Simulation summary

Si, Ge_Si, neutral by PBEsol (partly with r2SCAN force constants) + T-matrix and Boltzmann transport (remark: the same calculation in r2SCAN missed its lab check) → phonon thermal conductivity at room temperature and a defect density of 1 × 10¹⁷ cm⁻³ 131 W/(m·K), lattice thermal conductivity (LTC) with 1 × 10^18 defects/cm^3 at room temperature 130 W/(m·K), lattice heat conductivity for 1 × 10¹⁹ defects per cubic centimeter at room temperature 119 W/(m·K), lattice thermal conductivity (LTC) with 1 × 10^20 defects/cm^3 at room temperature 85.3 W/(m·K), phononic thermal conductivity at room temperature with 1 × 10²¹ defects per cubic centimetre 39.5 W/(m·K)